{"formula": "reaction Ru(CH2CHCHCH2)(PhEt)* → Ru(CH2CHCHCH2)* + PhEt* on Ru(0001) precovered with 10.1 H per nm²", "case": "1.59 nm² cell, PhEt: ethylbenzene", "xc": "RPBE//rev-vdW-DF2", "remark": "an adsorbate's ring lies on the surface, and has nearly left its metal; the search may have missed a lower arrangement of the layer", "energy barrier for the surface reaction from the adsorbed initial state [eV]": 0.07}